1. alpha-Al2O3 [R-3c], Hf on Al's site next to Zn on Al's site, charge 0: r2SCAN (remark: such values missed their lab check, which had only other elements) initial-state E<sub>B</sub>(defective) − E<sub>B</sub>(pristine) for Al 2p, averaged over 3 atoms 2.8 Å from the defect center -0.08 eV, initial-state E<sub>B</sub>(defective) − E<sub>B</sub>(pristine) for Al 2p, averaged over 2 atoms 3.0 Å from the defect center 0.03 eV